Computed values

Calculations on B on Ge's site in cristobalite-like GeSe2 [I-42d] with r²SCAN+rVV10 yield a distance from the B atom to its nearest neighbour, Se (charge +1) of 1.93 Å, a displacement of the B atom from the lattice site (charge +1) of 0.65 Å, a distance from the B atom to its nearest neighbour, Se (charge 0) of 2.04 Å, a displacement of the B atom from the lattice site (charge 0) of 0.19 Å, a distance from the B atom to its nearest neighbour, Se (charge -1) of 2.05 Å and a displacement of the B atom from the lattice site (charge -1) of 0.02 Å.